DFT results

| formula | system | functional | remark | quadrupole coupling C_Q of ¹⁷O [MHz] | field-gradient asymmetry η |
|---|---|---|---|---|---|
| InGaZnO4 in the amorphous phase | O atom (neighbours Ga at 1.96 Å (which has 4 O), In at 2.12 Å (5 O), Zn at 2.16 Å (4 O), In at 2.23 Å (5 O); 2.07 Å from the defect) at an O vacancy holding one H (charge -1; as H on metal; the missing O was bonded to 1 In, 2 Ga and 1 Zn; nearest metals Ga at 1.8 Å, Ga at 2.1 Å, In at 2.3 Å, Zn at 2.4 Å and In at 3.7 Å) | r2SCAN | such values missed their lab check; a learned potential made the glass; metals trap two of the electrons, and in HSE06 such forms are almost never as stable as charge +1 | -2.54 | 0.64 |